## diamond cubic Si [Fd-3m], Ni on Si's site, net spin 0 μB at charge 0 and 1 μB at charge -1
HISS results
remark: the spin is unsure; the carrier changes its orbital on the way; other motions may carry the capture; such barriers missed their lab check, and real ones can be far lower
nonradiative electron capture barrier in the Marcus approximation, charge state 0 before capture: 0.28 eV

## m-HfO2, N interstitial defect, net spin moment: 0 μB for charge +3, 1 μB for charge +2
HSE06 hybrid DFT results
remark: such barriers missed their lab check, and real ones can be far lower
nonradiative electron capture barrier in the Marcus approximation, charge state +3 before capture: 2.22 eV

## beta-Ga2O3, O-site As, 3-fold Ga-coordinated O site, mean distance 1.87 Å, total magnetic moment 0 μB for q = +1 and 1 μB for q = 0, metastable configuration for q = 0
HSE06 hybrid DFT results
remark: one charge is never the lowest (negative U); the host also self-traps holes; from an extrapolated curve; such barriers missed their lab check, and real ones can be far lower
Marcus hole-capture barrier, q = 0: 0.60 eV

## quartz (SiO2) [P3_221], defect pair of an O monovacancy and O-site S, N↑ − N↓ equivalent to 1 μB at q = -1 and 0 μB at q = -2, higher-lying local minimum at q = -1
r2SCAN meta-GGA results
remark: the same atoms are lower as another defect; it has rearranged away from the named sites; one vibration describes it poorly; from an extrapolated curve; such barriers missed their lab check, and real ones can be far lower
nonradiative electron capture barrier in the Marcus approximation, charge state -1 before capture: 0.39 eV
Marcus hole-capture barrier, q = -2: 1.38 eV

## beta-Si3N4 [P63/m], vacancy of N next to a vacancy of Si, on the N site with 3 Si neighbours at a mean 1.73 Å, net spin 3 μB at charge +2 and 2 μB at charge +1
r2SCAN meta-GGA results
remark: the same atoms are lower as another defect; the spin is unsure; one charge would lose its carrier to a band; from an extrapolated curve; such barriers missed their lab check, and real ones can be far lower
Marcus hole-capture barrier, q = +1: 0.27 eV

## 4H-SiC, defect pair of a C monovacancy and C-site Cl, at two h-type C lattice sites, spin moment 0 μB in the +1 charge state and 1 μB in the 0 charge state
r2SCAN meta-GGA results
remark: the carrier changes its orbital on the way; such barriers missed their lab check, and real ones can be far lower
nonradiative electron capture barrier in the Marcus approximation, charge state +1 before capture: 0.00 eV
Marcus hole-capture barrier, q = 0: 0.96 eV